Relaxed structures from a DFT study of these cases:
- an As dangling bond (backed by two Ga and one In) with added OH near the interface of Al2O3 on In0.5Ga0.5As(110)
- an As dangling bond (backed by two Ga and one In) near the interface of Al2O3 on In0.5Ga0.5As(110)

They can include metastable forms and reference structures, such as a clean host or a free molecule. Learned potentials proposed many of the starting structures, and made any amorphous part.

A periodic cell (Al60As54Ga30H4In24O91), relaxed in HSE06:
263
Lattice="11.849 0 0 0 12.4576 0 0.4713 -0.3127 30.4117" pbc="T T T"
As 1.671 4.245 0.205
As 1.625 8.369 0.199
As 7.309 8.355 0.17
As 1.648 0.136 0.293
As 7.449 12.233 0.325
As 7.527 4.458 0.49
Ga 3.086 6.336 0.522
O 8.804 1.016 0.735
Ga 8.872 6.614 0.669
Ga 8.811 10.194 0.673
Ga 2.733 10.435 0.846
Ga 2.814 2.22 0.91
Ga 8.938 2.779 1.394
In 0.115 0.093 2.431
In 0.219 8.433 2.412
In 6.047 0.001 2.549
In 0.36 4.419 2.454
In 6.054 8.346 2.471
As 10.422 6.369 2.565
As 4.437 10.42 2.616
As 10.383 10.454 2.559
As 4.521 2.141 2.654
In 5.944 4.33 2.655
As 4.37 6.364 2.654
As 10.645 2.347 2.961
As 1.685 0.089 4.591
As 7.67 0.102 4.622
As 1.689 8.397 4.611
As 7.636 8.4 4.585
Ga 9.029 10.464 4.636
Ga 3.09 2.153 4.7
As 1.772 4.276 4.662
As 7.646 4.265 4.662
Ga 9.031 6.346 4.653
Ga 3.105 6.359 4.739
Ga 3.059 10.467 4.678
Ga 9.009 2.196 4.836
In 0.131 0.059 6.696
In 6.062 0.076 6.712
In 0.13 4.225 6.705
In 6.04 4.232 6.75
As 10.378 6.293 6.728
In 0.108 8.379 6.689
In 6.073 8.385 6.696
As 4.465 10.455 6.707
As 10.369 10.454 6.712
As 4.455 2.143 6.765
As 10.397 2.142 6.844
As 4.473 6.321 6.775
As 1.71 0.045 8.784
As 7.63 0.051 8.814
Ga 3.07 2.128 8.833
As 1.704 4.204 8.801
As 7.639 4.195 8.826
Ga 3.065 6.287 8.803
Ga 9.013 6.271 8.812
As 1.698 8.361 8.769
As 7.657 8.353 8.781
Ga 3.083 10.429 8.762
Ga 9.007 10.441 8.781
Ga 9.002 2.12 8.877
As 4.453 6.247 10.835
As 4.476 10.397 10.791
As 10.355 10.412 10.844
In 6.029 0.038 10.897
In 11.969 0.024 10.87
As 4.432 2.099 10.912
As 10.369 2.1 10.928
In 6.035 4.169 10.9
In 11.974 4.166 10.898
As 10.381 6.246 10.889
In 6.05 8.312 10.851
In 11.964 8.341 10.861
As 1.739 -0.037 12.932
Ga 3.092 6.23 12.88
As 1.739 8.315 12.909
Ga 3.147 10.376 12.856
Ga 8.903 10.405 12.853
As 7.57 0.037 13.008
Ga 3.1 2.05 13.019
Ga 8.964 2.079 12.974
As 1.753 4.142 12.956
As 7.594 4.163 13.006
Ga 8.992 6.224 12.957
As 7.605 8.278 12.952
In 11.831 -0.091 14.873
In 11.94 8.365 14.95
As 10.247 10.317 14.869
As 4.581 10.418 14.858
As 10.443 2.076 14.958
In 12.025 4.128 15.032
As 4.36 6.192 14.985
As 10.432 6.208 14.995
In 5.989 8.238 15.032
In 5.972 4.115 15.094
As 4.441 2.02 15.152
In 6.223 0.021 15.306
Ga 2.588 6.448 16.698
Ga 3.04 10.317 16.727
As 1.606 -0.105 16.9
As 7.875 3.873 16.946
Ga 8.899 10.27 16.941
Ga 2.781 2.014 17.015
Ga 9 6.047 16.993
As 1.39 8.502 17.148
Ga 9.513 1.821 17.236
As 7.545 8.077 17.163
As 1.464 4.239 17.32
As 7.791 0.002 17.445
H 4.009 10.452 17.977
H 7.109 4.013 18.243
O 3.561 6.588 18.335
O 10.297 9.929 18.295
O 10.75 2.747 18.431
O 9.942 5.489 18.847
O 3.374 1.398 18.877
O 10.438 0.4 19.06
O 4.959 4.002 19.127
Al 11.289 4.358 19.059
Al 10.955 11.272 19.224
Al 2.075 0.08 19.269
Al 3.769 5.222 19.395
Al 3.833 7.786 19.59
Al 7.003 8.389 19.619
O 5.124 8.973 19.598
Al 9.705 9.033 19.724
O 8.02 9.809 19.691
O 0.773 11.113 19.706
Al 11.134 1.744 19.939
O 8.72 7.593 19.865
Al 3.997 2.619 19.977
O 6.244 11.495 20.072
O 1.078 1.298 20.246
O 2.758 4.018 20.22
Al 8.973 5.963 20.249
O 3.17 11.212 20.252
O 5.913 2.231 20.397
Al 6.213 3.948 20.387
O 0.697 5.645 20.422
O 2.267 8.299 20.353
Al 4.826 10.558 20.359
O 7.322 5.314 20.536
O 4.5 6.432 20.517
Al 1.853 10.041 20.522
Al 6.3 0.61 20.748
O 10.925 3.535 20.707
O 11.243 8.455 20.669
O 10.042 10.657 20.777
Al 8.068 11.127 20.775
Al 0.76 7.328 20.909
O 8.024 0.451 21.114
O 6.662 7.878 21.39
Al 1.636 4.542 21.479
O 3.521 2.057 21.646
Al 5.911 6.246 21.599
O 10.643 1.129 21.683
Al 1.827 1.706 21.776
O 5.415 4.425 21.903
O 9.807 5.855 21.864
Al 11.138 9.854 21.983
O 5.247 0.346 22.082
O 1.141 9.874 22.132
O 4.962 10.137 22.135
Al 8.991 1.34 22.23
Al 10.21 4.123 22.218
O 7.726 10.401 22.402
O 1.119 3.124 22.501
O 8.737 3.079 22.591
Al 6.419 9.175 22.556
O 2.595 5.364 22.705
O 0.545 7.011 22.719
O 1.371 0.418 22.925
Al 11.431 0.336 23.046
Al 4.792 1.901 22.966
Al 10.607 7.061 23.013
O 5.169 6.506 23.166
O 10.388 8.787 23.197
Al 4.289 4.945 23.322
O 11.008 11.154 23.303
Al 4.753 11.562 23.277
O 8.914 0.368 23.709
O 11.123 4.299 23.7
Al 1.924 9.57 23.686
O 2.866 8.096 23.827
O 6.453 1.938 23.853
Al 1.937 6.53 23.911
Al 7.954 11.305 23.936
O 4.243 3.329 24.017
O 4.051 0.674 24.121
Al 7.612 3.262 24.091
O 3.121 10.85 24.08
O 6.103 8.644 24.184
O 6.275 11.682 24.216
Al 0.445 2.89 24.275
Al 2.319 0.436 24.444
O 11.146 1.473 24.351
Al 4.495 7.547 24.399
O 10.1 6.593 24.626
Al 10.701 9.955 24.611
O 6.901 4.68 24.653
O 2.026 2.12 24.927
O 3.566 5.923 24.895
O 0.659 9.568 24.889
O 8.868 10.211 24.951
Al 6.124 0.717 25.224
Al 9.473 1.219 25.233
O 8.813 2.874 25.345
Al 11.211 5.221 25.255
O 0.884 6.281 25.382
Al 3.658 2.659 25.529
O 12.061 3.728 25.836
Al 6.523 8.366 25.894
Al 3.239 10.886 25.931
O 7.758 0.483 25.99
O 2.017 12.155 26.003
O 7.499 6.879 26.08
O 4.814 7.98 26.127
Al 9.246 6.889 26.155
O 4.858 11.155 26.218
O 5.014 1.704 26.288
Al 6.823 5.185 26.299
O 10.77 10.192 26.414
Al 3.765 5.486 26.622
O 2.968 3.862 26.7
O 2.503 9.513 26.745
Al 0.669 9.761 26.746
O 10.177 5.51 26.765
Al 8.934 9.962 26.757
O 10.101 1.398 26.858
O 7.113 9.674 26.898
O 5.342 5.264 27.086
Al 1.169 6.676 27.13
Al 8.989 2.94 27.174
Al 1.3 3.544 27.209
O 9.425 8.242 27.25
O 2.881 6.82 27.441
O 7.716 4.188 27.498
Al 3.729 8.426 27.497
O 12.124 8.119 27.569
Al 5.697 10.583 27.619
Al 1.747 0.192 27.797
Al 7.886 0.23 27.791
O 0.946 1.873 27.814
O 0.721 5.136 27.937
O 0.617 11.226 27.906
O 9.06 11.361 27.854
Al 4.935 1.1 28.025
O 6.197 -0.237 28.135
O 3.39 0.413 28.167
Al 11.087 1.73 28.252
O 8.057 1.893 28.332
O 10.392 3.387 28.398
Al 10.842 5.089 28.362
O 4.725 9.432 28.471
Al 10.769 11.26 28.533
Al 10.629 8.144 28.596
Al 6.93 3.196 28.847
O 5.416 2.435 29.006
O 10.845 0.392 29.31
O 10.473 6.503 29.344
O 10.536 9.706 29.416
H 4.673 6.024 29.824
H 9.992 0.573 30.391

A periodic cell (Al60As54Ga30H4In24O91, charge -1, net moment 1 μB), relaxed in HSE06:
263
Lattice="11.849 0 0 0 12.4576 0 0.4713 -0.3127 30.4117" pbc="T T T"
H 9.597 0.76 0.053
As 1.697 4.289 0.221
As 1.652 8.412 0.203
As 7.304 8.38 0.175
As 1.645 0.184 0.317
As 7.509 12.299 0.333
As 7.56 4.416 0.496
Ga 3.111 6.373 0.54
Ga 8.808 6.58 0.646
Ga 8.804 10.215 0.657
O 8.926 0.964 0.796
Ga 2.83 2.263 0.928
Ga 9.405 2.876 0.95
Ga 2.723 10.488 0.882
In 0.203 8.448 2.395
In 6.083 0.051 2.536
In 0.107 0.162 2.458
In 0.361 4.41 2.469
As 10.418 6.377 2.531
In 6.05 8.375 2.47
As 10.396 10.49 2.544
In 5.999 4.339 2.615
As 4.458 10.468 2.624
As 4.537 2.173 2.672
As 4.401 6.372 2.665
As 10.637 2.378 2.968
As 1.708 0.108 4.601
As 7.686 0.124 4.624
Ga 9.048 6.359 4.627
As 1.702 8.421 4.595
As 7.655 8.422 4.577
Ga 9.043 10.488 4.618
Ga 3.103 2.18 4.706
As 1.795 4.309 4.672
As 7.66 4.287 4.657
Ga 3.124 6.386 4.736
Ga 3.076 10.492 4.679
Ga 9.029 2.222 4.798
In 0.141 0.088 6.69
In 6.08 0.094 6.702
In 0.139 4.236 6.694
In 6.064 4.255 6.734
As 10.394 6.311 6.718
In 0.125 8.398 6.671
In 6.098 8.404 6.685
As 4.485 10.47 6.712
As 10.387 10.474 6.704
As 4.478 2.165 6.772
As 10.399 2.161 6.839
As 4.493 6.344 6.777
As 1.726 0.062 8.783
As 7.648 0.068 8.814
Ga 3.089 2.144 8.83
As 1.72 4.219 8.798
As 7.657 4.21 8.824
Ga 3.082 6.302 8.795
Ga 9.033 6.285 8.799
As 1.712 8.376 8.763
As 7.679 8.368 8.779
Ga 3.099 10.444 8.757
Ga 9.027 10.458 8.77
Ga 9.025 2.136 8.873
As 4.469 6.258 10.835
In 6.069 8.322 10.841
As 4.492 10.407 10.792
As 10.373 10.425 10.843
In 6.048 0.048 10.89
In 11.989 0.036 10.865
As 4.451 2.11 10.917
As 10.386 2.112 10.935
In 6.055 4.181 10.893
In 11.993 4.176 10.891
As 10.399 6.256 10.888
In 11.981 8.351 10.852
Ga 8.923 10.412 12.85
As 1.755 -0.03 12.935
Ga 3.11 6.236 12.875
As 1.755 8.322 12.908
As 7.622 8.285 12.948
Ga 3.165 10.382 12.854
As 7.588 0.044 13.007
Ga 3.12 2.055 13.021
Ga 8.982 2.087 12.974
As 1.77 4.147 12.957
As 7.612 4.171 13.007
Ga 9.013 6.231 12.955
In 11.847 -0.089 14.871
As 10.264 10.318 14.872
As 4.601 10.423 14.856
As 10.458 2.079 14.963
In 12.042 4.128 15.03
As 4.376 6.193 14.983
As 10.454 6.212 14.999
In 6.005 8.239 15.024
In 11.965 8.371 14.954
In 5.985 4.113 15.089
As 4.452 2.019 15.164
In 6.244 0.025 15.303
Ga 2.602 6.437 16.693
Ga 3.073 10.33 16.734
As 1.612 -0.112 16.91
As 7.884 3.868 16.947
Ga 8.911 10.265 16.94
Ga 2.79 2.007 17.028
Ga 9.015 6.039 16.99
Ga 9.527 1.824 17.239
As 7.558 8.068 17.157
As 1.426 8.507 17.152
As 1.472 4.232 17.323
As 7.807 -0.001 17.447
H 4.051 10.494 17.977
H 7.117 4.014 18.243
O 3.566 6.56 18.334
O 10.3 9.917 18.301
O 10.769 2.738 18.443
O 9.946 5.477 18.85
O 3.369 1.38 18.898
O 10.434 0.388 19.077
O 4.954 3.975 19.137
Al 11.296 4.352 19.084
Al 10.949 11.26 19.237
Al 2.067 0.064 19.282
Al 3.763 5.195 19.397
Al 3.826 7.76 19.588
Al 7.002 8.367 19.61
O 5.12 8.944 19.573
Al 9.704 9.017 19.727
O 8.018 9.79 19.686
O 0.766 11.096 19.722
O 8.718 7.575 19.865
Al 11.124 1.733 19.959
Al 3.992 2.597 20
O 6.24 11.476 20.063
O 2.748 3.997 20.226
Al 8.965 5.943 20.246
O 3.161 11.185 20.244
O 1.069 1.281 20.263
Al 4.82 10.534 20.325
O 5.909 2.206 20.408
Al 6.21 3.921 20.396
O 0.679 5.612 20.41
O 2.258 8.271 20.353
O 7.315 5.292 20.53
O 4.486 6.409 20.521
Al 1.847 10.016 20.53
O 10.892 3.517 20.723
O 11.242 8.436 20.67
Al 6.285 0.583 20.76
O 10.038 10.636 20.782
Al 8.06 11.104 20.776
Al 0.751 7.299 20.904
O 8.009 0.422 21.131
O 6.652 7.853 21.379
Al 1.625 4.519 21.485
Al 5.9 6.223 21.599
O 10.629 1.112 21.7
O 3.51 2.049 21.671
Al 1.817 1.692 21.793
O 5.409 4.406 21.905
O 9.789 5.835 21.862
Al 11.142 9.84 21.991
O 5.2 0.312 22.064
O 1.146 9.854 22.145
O 4.947 10.097 22.097
Al 8.974 1.312 22.25
Al 10.167 4.099 22.234
O 7.727 10.366 22.393
O 1.096 3.109 22.506
Al 6.408 9.155 22.543
O 8.698 3.046 22.602
O 2.59 5.339 22.703
O 0.533 6.973 22.706
O 1.363 0.406 22.945
Al 4.782 1.86 22.997
Al 10.596 7.046 23.002
Al 11.418 0.325 23.067
O 5.159 6.483 23.166
O 10.393 8.773 23.199
Al 4.725 11.513 23.243
Al 4.286 4.918 23.329
O 11.011 11.137 23.308
O 8.905 0.331 23.722
O 11.091 4.276 23.706
Al 1.926 9.55 23.707
O 2.849 8.065 23.814
O 6.413 1.858 23.881
Al 1.926 6.502 23.909
Al 7.937 11.276 23.935
O 4.234 3.307 24.031
O 4.037 0.626 24.134
Al 7.553 3.19 24.115
O 3.155 10.79 24.097
O 6.086 8.623 24.169
O 6.248 11.607 24.167
Al 0.417 2.88 24.288
O 11.13 1.454 24.373
Al 4.478 7.527 24.391
Al 2.299 0.462 24.467
O 6.864 4.635 24.648
O 10.077 6.578 24.603
Al 10.699 9.947 24.622
O 2.018 2.136 24.93
O 3.551 5.903 24.894
O 0.645 9.546 24.896
O 8.869 10.184 24.943
Al 5.997 0.562 25.292
Al 9.431 1.169 25.263
O 8.776 2.823 25.346
Al 11.193 5.215 25.254
O 0.867 6.274 25.373
Al 3.645 2.677 25.561
O 12.051 3.73 25.836
Al 6.506 8.35 25.88
Al 3.276 10.931 25.942
O 7.693 0.407 26.001
O 2.014 12.158 26.007
O 7.481 6.866 26.055
Al 9.227 6.888 26.132
O 4.795 7.984 26.11
O 4.898 11.336 26.211
O 4.973 1.706 26.312
Al 6.801 5.169 26.288
O 10.772 10.234 26.434
Al 3.739 5.485 26.629
O 2.937 3.869 26.721
O 2.532 9.532 26.707
Al 0.689 9.761 26.744
Al 8.905 9.961 26.747
O 10.173 5.537 26.752
O 10.055 1.347 26.884
O 7.08 9.681 26.86
O 5.322 5.28 27.073
Al 1.145 6.668 27.125
Al 8.956 2.926 27.164
Al 1.263 3.538 27.234
O 9.413 8.249 27.212
O 2.858 6.828 27.428
O 7.697 4.191 27.482
Al 3.715 8.427 27.485
O 12.117 8.123 27.551
Al 5.706 10.627 27.607
Al 1.725 0.189 27.842
Al 7.88 0.229 27.821
O 0.911 1.867 27.825
O 0.697 5.14 27.942
O 0.658 11.182 27.913
O 9.018 11.329 27.858
Al 4.918 1.12 28.059
O 6.187 -0.223 28.195
O 3.378 0.406 28.175
Al 11.044 1.721 28.3
O 8.023 1.903 28.327
O 10.365 3.399 28.291
Al 10.81 5.092 28.355
O 4.708 9.476 28.407
Al 10.768 11.214 28.455
Al 10.611 8.138 28.576
Al 6.923 3.224 28.873
O 5.399 2.466 29.019
O 10.871 0.308 29.259
O 10.445 6.51 29.322
O 10.525 9.691 29.389
H 4.685 6.089 29.826

A periodic cell (Al60As54Ga30H4In24O91, charge -2), relaxed in HSE06:
263
Lattice="11.849 0 0 0 12.4576 0 0.4713 -0.3127 30.4117" pbc="T T T"
H 9.666 0.575 0.111
As 1.736 4.336 0.226
As 7.294 8.34 0.176
As 1.688 8.435 0.199
As 1.677 0.223 0.311
As 7.547 12.293 0.33
As 7.66 4.305 0.495
Ga 3.15 6.4 0.547
Ga 9.691 2.766 0.602
Ga 8.77 6.515 0.634
Ga 8.794 10.18 0.614
O 9.014 0.826 0.857
Ga 2.881 2.309 0.904
Ga 2.737 10.52 0.875
In 0.111 0.206 2.441
In 0.203 8.462 2.369
In 6.11 0.07 2.512
In 0.373 4.406 2.464
As 10.433 6.383 2.506
In 6.057 8.389 2.468
As 10.41 10.509 2.505
In 6.07 4.345 2.557
As 4.476 10.491 2.619
As 4.571 2.198 2.669
As 4.443 6.366 2.667
As 10.616 2.404 2.863
As 1.73 0.117 4.583
As 7.718 0.146 4.603
As 7.686 4.301 4.642
Ga 9.074 6.369 4.6
As 1.721 8.426 4.572
As 7.682 8.438 4.566
Ga 9.069 10.506 4.583
Ga 3.125 2.19 4.688
Ga 9.077 2.248 4.726
As 1.817 4.317 4.666
Ga 3.147 6.39 4.719
Ga 3.092 10.501 4.665
In 0.148 8.408 6.648
In 0.164 0.102 6.666
In 6.11 0.107 6.672
In 0.158 4.242 6.676
In 6.09 4.266 6.707
As 10.415 6.322 6.707
In 6.123 8.415 6.666
As 4.509 10.482 6.702
As 10.41 10.486 6.686
As 4.502 2.175 6.762
As 10.416 2.17 6.805
As 4.516 6.355 6.769
As 1.733 8.386 8.75
Ga 3.123 10.455 8.741
As 1.746 0.072 8.771
As 7.669 0.077 8.798
Ga 9.051 2.145 8.842
Ga 3.113 2.153 8.815
As 1.74 4.228 8.787
As 7.677 4.218 8.81
Ga 3.105 6.312 8.781
Ga 9.055 6.293 8.782
As 7.7 8.378 8.77
Ga 9.051 10.468 8.75
As 4.488 6.266 10.829
In 6.089 8.331 10.828
In 12.001 8.36 10.835
As 4.511 10.417 10.786
As 10.392 10.433 10.835
In 12.009 0.045 10.85
In 6.071 0.057 10.873
As 4.47 2.118 10.913
As 10.405 2.12 10.918
In 6.076 4.189 10.875
In 12.014 4.184 10.876
As 10.417 6.264 10.882
Ga 3.183 10.391 12.845
Ga 8.944 10.419 12.844
As 1.768 -0.023 12.93
Ga 3.128 6.244 12.869
Ga 9.032 6.239 12.946
As 1.771 8.329 12.899
As 7.638 8.292 12.943
As 7.606 0.051 12.998
Ga 3.137 2.062 13.015
Ga 9.003 2.093 12.958
As 1.786 4.154 12.951
As 7.629 4.177 12.996
In 11.862 -0.081 14.87
In 11.983 8.378 14.947
As 10.277 10.323 14.874
As 4.615 10.432 14.852
As 10.469 2.086 14.959
In 12.055 4.135 15.022
As 4.391 6.2 14.982
As 10.466 6.221 14.999
In 6.022 8.247 15.02
In 5.997 4.116 15.073
As 4.463 2.022 15.166
In 6.263 0.033 15.295
Ga 2.615 6.434 16.694
Ga 3.09 10.339 16.733
As 1.62 -0.109 16.915
As 7.888 3.881 16.941
Ga 8.921 10.272 16.944
Ga 2.798 2.011 17.036
Ga 9.023 6.05 16.989
As 1.445 8.511 17.146
Ga 9.531 1.845 17.235
As 7.563 8.079 17.163
As 1.476 4.233 17.32
As 7.819 0.009 17.446
H 4.07 10.506 17.972
H 7.11 4.028 18.229
O 3.57 6.556 18.341
O 10.295 9.922 18.317
O 10.778 2.738 18.448
O 9.943 5.479 18.848
O 3.364 1.382 18.91
O 10.421 0.389 19.107
Al 11.295 4.357 19.098
O 4.956 3.971 19.153
Al 2.06 0.065 19.293
Al 10.94 11.262 19.261
Al 3.768 5.194 19.41
Al 3.821 7.761 19.595
Al 6.994 8.37 19.626
O 5.114 8.947 19.58
Al 9.696 9.017 19.741
O 8.012 9.792 19.707
O 0.761 11.094 19.731
O 8.708 7.574 19.868
Al 11.112 1.736 19.98
Al 3.987 2.595 20.019
O 6.238 11.481 20.078
O 2.743 3.998 20.227
Al 8.954 5.938 20.242
O 3.155 11.181 20.244
O 1.061 1.281 20.273
Al 4.817 10.538 20.339
O 5.903 2.199 20.427
Al 6.204 3.914 20.421
O 0.664 5.599 20.398
O 2.247 8.267 20.352
O 7.306 5.287 20.534
O 4.482 6.414 20.531
Al 1.841 10.014 20.543
O 10.868 3.513 20.727
O 11.234 8.432 20.674
Al 6.276 0.579 20.8
O 10.034 10.633 20.8
Al 8.055 11.102 20.804
Al 0.74 7.29 20.899
O 7.999 0.417 21.17
O 6.643 7.853 21.393
Al 1.614 4.512 21.488
Al 5.888 6.223 21.617
O 10.621 1.117 21.731
O 3.497 2.054 21.688
Al 1.803 1.689 21.809
O 9.78 5.83 21.849
O 5.394 4.409 21.915
Al 11.141 9.841 22.009
O 5.165 0.301 22.077
O 4.934 10.093 22.103
Al 10.142 4.093 22.242
O 1.143 9.851 22.158
Al 8.967 1.306 22.292
O 7.719 10.366 22.417
O 1.08 3.11 22.508
O 8.678 3.04 22.614
Al 6.396 9.158 22.56
O 2.581 5.337 22.697
O 0.519 6.96 22.692
O 1.347 0.403 22.955
Al 4.762 1.849 23.028
Al 10.582 7.047 22.984
Al 11.402 0.326 23.102
O 5.145 6.475 23.182
O 10.386 8.772 23.203
Al 4.27 4.91 23.346
O 11.009 11.133 23.325
Al 4.698 11.502 23.264
O 11.07 4.267 23.705
Al 1.917 9.548 23.732
O 8.916 0.325 23.762
O 2.831 8.057 23.81
O 6.396 1.837 23.889
Al 1.909 6.495 23.908
Al 7.923 11.286 23.968
Al 7.541 3.161 24.141
O 4.218 3.302 24.052
O 3.149 10.777 24.119
O 4.011 0.616 24.152
O 6.058 8.619 24.177
O 6.228 11.595 24.171
Al 0.402 2.882 24.307
O 11.132 1.443 24.421
Al 4.452 7.52 24.402
Al 2.269 0.469 24.486
O 6.858 4.619 24.647
O 10.036 6.566 24.563
Al 10.687 9.947 24.642
O 2.003 2.144 24.932
O 3.518 5.892 24.896
O 0.621 9.526 24.906
O 8.861 10.17 24.948
Al 11.173 5.222 25.245
Al 5.963 0.526 25.332
Al 9.442 1.147 25.341
O 8.765 2.793 25.364
O 0.841 6.287 25.358
Al 3.621 2.68 25.591
O 12.046 3.751 25.831
Al 6.474 8.337 25.886
O 7.668 0.369 26.015
O 7.45 6.857 26.045
Al 3.255 10.966 25.98
O 1.961 12.155 26.007
Al 9.196 6.899 26.09
O 4.771 7.967 26.117
O 4.89 11.37 26.216
O 4.961 1.715 26.328
Al 6.775 5.155 26.287
O 10.764 10.265 26.46
Al 3.694 5.469 26.638
O 2.889 3.858 26.746
O 10.181 5.607 26.728
O 2.533 9.525 26.686
Al 8.86 9.954 26.747
O 7.042 9.674 26.85
Al 0.697 9.751 26.751
O 9.998 1.313 26.994
O 5.284 5.265 27.05
Al 1.118 6.66 27.118
Al 8.922 2.91 27.183
O 9.39 8.255 27.172
Al 1.198 3.518 27.269
O 2.83 6.826 27.425
O 7.657 4.187 27.482
O 12.097 8.118 27.537
Al 3.694 8.422 27.491
Al 5.694 10.64 27.613
Al 7.886 0.231 27.848
Al 1.658 0.202 27.904
O 0.839 1.871 27.894
O 0.672 5.148 27.949
O 0.689 11.127 27.93
O 8.968 11.289 27.868
O 3.344 0.407 28.129
Al 4.892 1.124 28.078
O 6.17 -0.218 28.217
O 10.329 3.465 28.161
O 7.958 1.91 28.34
Al 10.776 5.12 28.327
O 4.686 9.488 28.395
Al 10.758 11.156 28.38
Al 10.58 8.12 28.547
Al 10.967 1.765 28.562
Al 6.889 3.24 28.905
O 5.354 2.472 29.051
O 10.889 0.17 29.258
O 10.414 6.516 29.313
O 10.497 9.655 29.364
H 4.723 6.139 29.83
